DFT-r2SCAN predicts that trigonal Cd₃Te₂S(11-20) surface [P3m1, No. 156] has a surface energy of 0.24 J/m^2.
DFT-HSE06 gives monoclinic NiTeO₄ [P2₁/c, No. 14] (remark: with a line 91% as strong at 686 cm⁻¹) a HSE06 frequency of the most intense IR mode of 666 cm⁻¹.
DFT-PBEsol predicts that tetragonal zirconium silicon telluride (ZrSiTe) [P4/nmm, No. 129] has a phonon-limited resistivity along the most conductive direction at 300 K, including spin-orbit coupling of 21.27 micro-ohm cm, an electrical resistivity anisotropy ratio (max/min) including spin-orbit coupling of 4.12, an electrical resistivity due to phonon scattering at 77 K in the Ziman approximation, with spin-orbit interaction of 3.40 micro-ohm cm, a relative temperature coefficient of the electron-phonon resistivity, d(ln ρ)/dT, at 300 K with spin-orbit coupling (SOC) of 0.388 % per K, a Drude momentum relaxation time at T = 300 K including spin–orbit interaction of 54.0 fs and a plasma frequency (PBEsol+SOC) of 1.78 eV.
G0W0@r2SCAN, with spin-orbit coupling where it matters, averaged at 300 K, over all directions gives tetragonal Ag₂KAsO₄ [I-42m, No. 121] a mean effective mass of conduction electrons from one-shot GW of 0.311 mₑ.